First-principles data

r2SCAN gives SrInSn3 (space group Pnma) a mean Bader charge on strontium atoms of 1.40 e, a mean Bader charge on indium atoms of -0.01 e and a mean Bader charge on tin atoms of -0.46 e.
r2SCAN gives trigonal TiV8W3 (space group P3m1, trigonal) a mean Bader charge on titanium atoms of 1.30 e, a mean Bader charge on vanadium atoms of 0.13 e and a mean Bader charge on tungsten atoms of -0.79 e.
r2SCAN predicts that hexagonal MgZrCu2 (space group P6_3/mmc, hexagonal) has a mean Bader charge on magnesium atoms of 1.52 e, a mean Bader charge on zirconium atoms of 1.37 e and a mean Bader charge on copper atoms of -1.44 e.
r2SCAN gives tetragonal La3AgIn2 (space group P4/mmm, tetragonal) a mean Bader charge on lanthanum atoms of 1.21 e, a mean Bader charge on silver atoms of -1.20 e and a mean Bader charge on indium atoms of -1.21 e.
r2SCAN predicts that monoclinic NbNi3P2 (space group Pm, monoclinic) has a mean Bader charge on niobium atoms of 1.33 e, a mean Bader charge on nickel atoms of 0.10 e and a mean Bader charge on phosphorus atoms of -0.81 e.
r2SCAN predicts that hexagonal Sc6MgTe2 (space group P-62m, hexagonal) has a mean Bader charge on scandium atoms of 0.94 e, a mean Bader charge on magnesium atoms of -1.78 e and a mean Bader charge on tellurium atoms of -1.92 e.
r2SCAN predicts that rhombohedral MgPtSc2O6 (space group R-3, rhombohedral) has a mean Bader charge on magnesium atoms of 1.76 e, a mean Bader charge on platinum atoms of 1.62 e, a mean Bader charge on scandium atoms of 2.08 e and a mean Bader charge on oxygen atoms of -1.26 e.
r2SCAN+U predicts that orthorhombic RbCuPdF5 (space group Imma, orthorhombic) has a mean Bader charge on rubidium atoms of 0.93 e, a mean Bader charge on copper atoms of 1.47 e, a mean Bader charge on palladium atoms of 1.10 e and a mean Bader charge on fluorine atoms of -0.70 e.
r2SCAN gives orthorhombic Ba4PtCu3 (space group Pmm2, orthorhombic) a mean Bader charge on barium atoms of 1.06 e, a mean Bader charge on platinum atoms of -1.55 e and a mean Bader charge on copper atoms of -0.90 e.
r2SCAN+U+rVV10 predicts that orthorhombic Rb3Ti2Br9 (space group Cmc2_1, orthorhombic) has a mean Bader charge on rubidium atoms of 0.87 e, a mean Bader charge on titanium atoms of 1.78 e and a mean Bader charge on bromine atoms of -0.69 e.
r2SCAN+rVV10 predicts that monoclinic C15H12O4 (space group P2_1, monoclinic) has a mean Bader charge on carbon atoms of 0.21 e, a mean Bader charge on hydrogen atoms of 0.12 e and a mean Bader charge on oxygen atoms of -1.15 e.
r2SCAN gives tetragonal Ir2ZnGa2 (space group P4/mbm, tetragonal) a mean Bader charge on iridium atoms of -1.00 e, a mean Bader charge on zinc atoms of 0.52 e and a mean Bader charge on gallium atoms of 0.74 e.
r2SCAN+rVV10 gives monoclinic Ba3Ta2Se8 (space group P2, monoclinic) a mean Bader charge on barium atoms of 1.50 e, a mean Bader charge on tantalum atoms of 1.91 e and a mean Bader charge on selenium atoms of -1.04 e.
r2SCAN predicts that rhombohedral La2Mn2Cu15 (space group R-3m, rhombohedral) has a mean Bader charge on lanthanum atoms of 1.48 e, a mean Bader charge on manganese atoms of 0.53 e and a mean Bader charge on copper atoms of -0.27 e.
r2SCAN+rVV10 predicts that tetragonal NaCdPSe4 (space group I-4, tetragonal) has a mean Bader charge on sodium atoms of 0.85 e, a mean Bader charge on cadmium atoms of 0.81 e, a mean Bader charge on phosphorus atoms of 0.57 e and a mean Bader charge on selenium atoms of -0.56 e.
r2SCAN predicts that rhombohedral TlPd2S3 (space group R-3m, rhombohedral) has a mean Bader charge on thallium atoms of 0.62 e, a mean Bader charge on palladium atoms of 0.39 e and a mean Bader charge on sulfur atoms of -0.47 e.